Computed values

With DFT-r2SCAN, we obtain for a Zn atom (bonded to 4 O; 3.64 Å from the defect) at an O vacancy (charge 0; the missing O was bonded to 1 In, 1 Ga and 1 Zn; nearest metals In at 1.7 Å, Zn at 2.0 Å, Ga at 2.1 Å, Zn at 2.8 Å and Ga at 3.1 Å) in a-InGaZnO4 obtained at a quenching rate of 3 K ps⁻¹ (remark: such values missed their lab check; a learned potential made the glass; it may ionize in a larger cell; the sign means little, as η is near 1) a C_Q(⁶⁷Zn) of -23.6 MHz and a quadrupole asymmetry parameter η of 0.93.